Simulation summary

Task: estimate the r2SCAN+rVV10 result for GaN in the flat-layer P6_3/mmc-type hexagonal structure (planarity imposed), with Be on 25% and Si on 25% of cation sites (fully relaxed Ga24Be12Si12N48 supercell, one special quasi-random structure).
Answer: ECN of Ga 3.4, mean bond length at Ga sites 1.901 Å, ECN of Be 3.1, mean bond length at Be sites 1.730 Å, ECN of Si 3.6 and mean bond length at Si sites 1.754 Å

Task: estimate the r2SCAN+rVV10 result for GaN in the flat-layer P6_3/mmc-type hexagonal structure (planarity imposed), with Li on 12.5% and Ti on 25% of cation sites (fully relaxed Ga30Ti12Li6N48 supercell, one special quasi-random structure).
Answer: ECN of Ga 4.0, mean bond length at Ga sites 1.968 Å, ECN of Li 4.4, mean bond length at Li sites 2.099 Å, ECN of Ti 4.3 and mean bond length at Ti sites 1.971 Å